First-principles data

## Zr3TaC4 (R-3m), neutral zirconium vacancy (V_Zr) (site 2 of 2), 32-atom cell
PBEsol results
mean outward shift of the defect site's first shell of neighbours: 0.083 Å
largest shift of a host atom: 0.086 Å

## Ga2AlPSb2 (P3m1), neutral aluminum vacancy (V_Al), 24-atom cell
r2SCAN results
mean outward shift of the defect site's first shell of neighbours: -0.259 Å
largest shift of a host atom: 0.300 Å

## ordered ZnSe0.5Te0.5 (R3m), neutral tellurium-on-selenium antisite (Te_Se), 28-atom cell
r2SCAN results
mean outward shift of the defect site's first shell of neighbours: 0.134 Å
largest shift of a host atom: 0.151 Å

## Pb2SnSe3 (P-3m1), neutral Sn-on-Se antisite (next to 3 Pb and 3 Sn), 24-atom cell
PBE results
mean outward shift of the defect site's first shell of neighbours: -0.002 Å
largest shift of a host atom: 0.130 Å

## ordered Ga0.5Al0.5P (R3m), neutral aluminum-on-phosphorus antisite (Al_P) (next to 1 Al and 3 Ga), 28-atom cell
PBEsol results
mean outward shift of the defect site's first shell of neighbours: 0.123 Å
largest shift of a host atom: 0.178 Å

## CoNi3Si8 (Pm-3m), neutral nickel vacancy (V_Ni), 24-atom cell
PBEsol results
mean outward shift of the defect site's first shell of neighbours: -0.052 Å
largest shift of a host atom: 0.238 Å

## In2AlAs3 (I-4m2), neutral As vacancy (next to 2 Al and 2 In), 30-atom cell
PBE results
mean outward shift of the defect site's first shell of neighbours: -0.057 Å
largest shift of a host atom: 0.583 Å

## Sc4AlN5 (C2/m), neutral Sc vacancy (site 1 of 2), 30-atom cell
PBEsol results
mean outward shift of the defect site's first shell of neighbours: 0.123 Å
largest shift of a host atom: 0.156 Å

## MoSi3C4 (P3m1), neutral carbon vacancy (V_C) (site 3 of 4), 32-atom cell
r2SCAN results
mean outward shift of the defect site's first shell of neighbours: -0.149 Å
largest shift of a host atom: 0.203 Å

## ThRhGa (P31m), neutral Th-on-Rh antisite (next to 3 Ga and 6 Th), 27-atom cell
r2SCAN results
mean outward shift of the defect site's first shell of neighbours: 0.137 Å
largest shift of a host atom: 0.186 Å

## TiAsCl (P3m1), neutral arsenic vacancy (V_As), under +1% of biaxial strain in the (0001) plane, 27-atom cell
PBE+D3(BJ) results
mean outward shift of the defect site's first shell of neighbours: 0.385 Å
largest shift of a host atom: 0.402 Å

## CaAl2Si2 (P-3m1), neutral aluminum-on-calcium antisite (Al_Ca), under +1% of biaxial strain in the (0001) plane, 30-atom cell
PBE results
mean outward shift of the defect site's first shell of neighbours: -0.142 Å
largest shift of a host atom: 0.144 Å

## delafossite CuRhO2, neutral copper-on-rhodium antisite (Cu_Rh), 28-atom cell
PBE results
mean outward shift of the defect site's first shell of neighbours: 0.026 Å
largest shift of a host atom: 0.096 Å

## calcium sulfate (CaSO4) (Pmn21), neutral sulfur vacancy (V_S), 24-atom cell
PBEsol results
mean outward shift of the defect site's first shell of neighbours: -0.295 Å
largest shift of a host atom: 0.688 Å

## LaRhGe3 (Fmm2), neutral germanium vacancy (V_Ge) (5-fold site), under +1.2% of biaxial strain in the (110) plane (on the ordered crystal's own axes), 25-atom cell
PBEsol results
mean outward shift of the defect site's first shell of neighbours: 0.032 Å
largest shift of a host atom: 0.102 Å

## ordered Sb2Se0.5Te2.5 (P-1), neutral antimony vacancy (V_Sb) (next to 2 Se and 4 Te), 30-atom cell
PBE+D3(BJ) results
mean outward shift of the defect site's first shell of neighbours: -0.027 Å
largest shift of a host atom: 0.319 Å